Formula, Space group, Case, Theory, Result
CdSnWO6, P42nm, -, HSE06 hybrid DFT, volume 12 Å³/atom
CaLu2O4, Cmcm, "Sb_Ca center, 1/4 substitution", mBEEF, calculated largest Eg near the Fermi energy 2.140 eV; calculated highest occupied to lowest unoccupied eigenvalue gap 1.007 eV